In the lab, Ni2Si (Pnma) shows a work function of 4.94 eV. At the r2SCAN+rVV10//rev-vdW-DF2 level, the (011) surface plane of Ni₂Si (Pnma) (outer planes as cut: Ni2/Ni2/Ni2/Ni2 at depths of 0.0/0.9/1.2/2.0 Å, axes: 5.0 × 3.7 × 7.0 Å) (remark: not checked against measurements) shows a work function Φ of 4.33 eV.
At the PBE0-D3(BJ)//ωB97X-D3(BJ) level, the loss of Cl⁻ from SnH₂Cl₂ on gas-phase electron attachment to leave neutral SnH₂Cl (remark: not checked against measurements) shows a 0 K thermochemical limit for the reaction of 0.33 eV.
According to r2SCAN-D4//ωB97X-D3(BJ), gaseous GaCl2(OH2) (name: aquadichlorogallium) (remark: not checked against measurements) has an ionization energy without geometry relaxation of 8.64 eV, an adiabatic ionization energy of 7.10 eV, a VEA of 1.69 eV, an adiabatic electron affinity (anion is a weakly bound complex of fragments) of 2.80 eV and a negative-ion vertical detachment energy (ion made up of loosely held fragments) of 4.01 eV.
At the TASK on r2SCAN+rVV10 geometries level, a shorted capacitor of wurtzite Al0.67Sc0.33N (0001) between Ti-ended TiN(111) electrodes (8 cation planes thick, ordered alloy with zigzag chains of the rarer cation, rock-salt TiN strained to fit the film, abrupt single-domain model, with 1/3 N removed for each outermost cation at its top interface, polarized toward the top interface) (remark: not checked against measurements; the electrode is strained by up to 5.6%) shows an out-of-plane internal field E_int in the film (positive if parallel to the polarization) of 0.1 MV/cm.
According to LAK on r2SCAN geometries, an O atom (bonded to 1 In and 2 Ga; to 1 In, 1 Ga and 1 Zn without the defect; 2.82 Å from the defect) at interstitial H (charge -1; as H on metal; nearest metals Zn at 1.7 Å, In at 2.1 Å, Zn at 2.9 Å, Ga at 3.0 Å and In at 3.2 Å) in InGaZnO₄ in the amorphous phase (remark: such values missed their lab check; a learned potential made the glass; usually not the lowest form at this charge; includes a lasting rearrangement of the glass) has a C_Q (e²qQ/h) of ¹⁷O of 4.06 MHz.
According to optB88-vdW//rev-vdW-DF2, the surface reaction *SiO → *O + *Si on the Mo(110) surface already carrying 10.7 oxygen atoms per nm² (A = 1.12 nm²) (remark: the same calculation in rev-vdW-DF2 missed its lab check on clean surfaces' barriers; the layer has a lower arrangement that the search missed; the saddle has no imaginary mode on a rigid slab; the layer rearranges into a higher form than its reference, and a lower one may exist; any barrier to entering the layer is left out) has an apparent activation energy relative to the gas-phase reactant of -1.89 eV.
According to DFT-PBEsol, the band of the rock of NH2 bonded to Si (the lower in wavenumber of 2 such; 2 modes per cell) at the reacting site after the step N-H* + MoF6 → N-MoF5* + HF on β-Si₃N₄(0001) with 6.0 NH₂/nm² and 6.0 NH/nm² (simulation cell of 1.5 nm²) (remark: not checked against measurements; the product may have lower forms; less sure, as it couples to atoms that were held) has an infrared intensity per cell for polarization perpendicular to the surface of 1.0 km/mol.
At the LC-ωPBE-D3(BJ)/SMD//B3LYP-D4 level, the aqueous cleavage of the Si-O bond of Si(OSiH3)2F-OSiH3 (a cluster model of SiO2) by HF with H3O⁺ (3 further explicit waters, etchant at 1 mol/L, its parts already together, associative path) (remark: this method missed its lab check; the change with temperature is unreliable) shows a log₁₀(k_TST/s⁻¹) per bond (80 °C, [preassociated etchant] = 1 M) of 0.9.